First-principles data

| Crystal | System | Method | Average Mn-O bond distance [angstrom] | Shortest intermolecular d(O···H) [angstrom] | Shortest intermolecular d(C···H) [angstrom] | Shortest intermolecular oxygen–oxygen contact distance [angstrom] | Shortest intermolecular d(Mn···O) [angstrom] |
|---|---|---|---|---|---|---|---|
| solid Mn(hfac)2(H2O)2 | molecular crystal, space group C2/c, 2 formula units per primitive cell, an ordered model of a disordered crystal | rev-vdW-DF2 | 2.153 | 1.79 | 2.69 | 2.73 | 3.63 |